Randomly placed Al atoms on Ti sites in cubic TiN (titanium mononitride) (Fm3̄m) (2.9 per 100 lattice sites, or 6% of the Ti sites, atoms at rest, averaged over directions) was studied in LDA + Kubo-Greenwood on PBEsol geometries (remark: not checked against measurements), where its residual resistivity equals 13.1 μΩ cm and its residual resistivity per defect concentration equals 4.5 μΩ cm per % of sites.
Within PBEsol + Kubo-Greenwood, randomly placed Cu vacancies in orthorhombic Cu₃Al (Pmmn) (6.2 per 100 lattice sites, or 8% of the Cu sites, atoms at rest, averaged over directions) (remark: not checked against measurements; a cell changed shape, which a film might not allow) is found to have a residual resistivity of 15.2 μΩ cm and a residual resistivity per defect concentration of 2.4 μΩ cm per % of sites.
Within PBEsol + Kubo-Greenwood, amorphous Cu65Al35 (melt-quenched, atoms at rest) (remark: the same calculation in r2SCAN missed its lab check on glasses; one sample is partly crystalline; a learned potential made the glass) is found to have a residual resistivity of 71.0 μΩ cm.
Randomly placed Si atoms on Mo sites in tetragonal MoSi₂ (molybdenum disilicide) (I4/mmm) (3.2 per 100 lattice sites, or 10% of the Mo sites, atoms at rest, averaged over directions) was studied in r2SCAN + Kubo-Greenwood on PBEsol geometries (remark: not checked against measurements; the true value may be far higher, owing to localization; the host has few or slow carriers, so it may be off severalfold), where its residual resistivity equals 320 μΩ cm and its residual resistivity per defect concentration equals 100 μΩ cm per % of sites.